At the PBEsol (partly with r2SCAN force constants) + T-matrix and Boltzmann transport level, sulfur substituting for carbon (SC) in beta-SiC (charge state +1, 1 unpaired electron, free-carrier scattering neglected, defect concentration 1 × 10²⁰ cm⁻³) (remark: the same calculation in r2SCAN missed its lab check on dopants that give free carriers; the defect's scattering is probably a little low; leaves out scattering by the defect's spin or reorientation) shows a mean phonon-defect scattering rate (2 THz) of 0.094 ns⁻¹, a mean phonon-defect scattering rate (3 THz) of 0.57 ns⁻¹, a mean phonon-defect scattering rate (4 THz) of 2.5 ns⁻¹, a mean phonon-defect scattering rate (6 THz) of 70 ns⁻¹, a mean phonon-defect scattering rate (8 THz) of 130 ns⁻¹ and a mean phonon-defect scattering rate (12 THz) of 69 ns⁻¹.
According to ωB97M-V//r2SCAN+rVV10, the reaction Sc* + 3 F* + 2 C2H6(g) → Sc vacancy + ScF(C2H5)2(g) + 2 HF(g) at a top Sc atom (originally bonded to 5 F) on fivefold site of ScF3(100) (periodic surface cell, 1.62 nm² in area) (remark: r2SCAN+rVV10 missed its lab check on which materials etch; includes a rearrangement of the surface; the vacancy's form may be peculiar to r2SCAN+rVV10) has an overall reaction energy per atom removed of 10.70 eV.
At the DFT (PBEsol) level, Zr_i diffusion in θ-Al2O3 [C2/m] (path: the lowest for long-range travel along one line, charge +2) (remark: a rival form or path lies close; not checked against measurements) shows a lowest principal value of the saddle's elastic dipole less the ground state's orientation average (positive if it expands the crystal) of -11.7 eV, a middle principal value of the saddle's elastic dipole less the ground state's orientation average (positive if it expands the crystal) of -4.2 eV and a highest principal value of the saddle's elastic dipole less the ground state's orientation average (positive if it expands the crystal) of 12.0 eV.
According to HSE06 on r2SCAN geometries, an O atom (bonded to 4 In; 2.56 Å from the defect) at an O vacancy holding one H (charge +1; as H on metal; the missing O was bonded to 4 In; nearest metals In at 2.2 Å, In at 2.2 Å, In at 2.5 Å, In at 2.6 Å and Ga at 3.6 Å) in indium gallium oxide (amorphous, 2 In per 1 Ga) (remark: such values missed their lab check; a learned potential made the glass) has a quadrupole coupling C_Q of ¹⁷O of 3.83 MHz.
According to RPBE on r2SCAN geometries, vanadium substituting for silicon in TiSi2 [Cmcm] (most stable of the symmetry-inequivalent sites, chemical-potential limits from the pure elements or the onset of spontaneous vacancies, other compounds neglected) (remark: not checked against measurements) has a solution energy (Ti-rich, V from bulk V) of -0.14 eV and a solution energy (Si-rich, V from bulk V) of 0.54 eV.
According to r2SCAN meta-GGA, Ta on Ga's site in zinc-blende GaP [F-43m] (charge +2) (remark: such values missed their lab check, which had only other elements; one k-point can split like atoms by about 0.3 eV) has an initial-state P 2p binding-energy shift from the perfect crystal (mean over 4 atoms 2.4 Å from the defect's centre) of 0.68 eV and an initial-state Ga 2p binding-energy shift from the perfect crystal (mean over 12 atoms 3.9 Å from the defect's centre) of 0.70 eV.
At the HISS level, a vacancy on the aluminum sublattice next to calcium substituting for aluminum (VAl–CaAl) in w-AlN (total spin moment of 1 μB in the +1 charge state and 0 μB in the 0 charge state) (remark: the same atoms are lower as another defect; this method missed its lab check) shows a transition level above valence band (+1/0) of 1.88 eV and a transition level below conduction band (+1/0) of 4.73 eV.
At the HSE06-D3(BJ)//r2SCAN+rVV10 level, the reaction Ge-O-H* + SiCl4 → Ge-O-SiCl3* + HCl (next cycle's ligand exchange; following O-H* + GeCl4 → O-GeCl3* + HCl and then O-GeCl3* + H2O → O-GeCl2(OH)* + HCl and then O-GeCl2(OH)* + H2O → O-GeCl(OH)2* + HCl and then O-GeCl(OH)2* + H2O → O-Ge(OH)3* + HCl; the grafted Ge is bonded to one O of the surface) on α-cristobalite SiO2(101) surface with 4.9 single silanol groups/nm² (simulation box cross-sectional area: 1.63 nm2) (remark: r2SCAN+rVV10 missed its lab check on barriers; a lower path may exist) shows an activation barrier (from the adsorbed state) of 0.84 eV, a transition-state energy (relative to the separated reactants) of 0.33 eV, a reverse barrier (from the adsorbed products) of 1.11 eV and an overall barrier (largest rise from any state to a later one, desorption included) of 0.84 eV.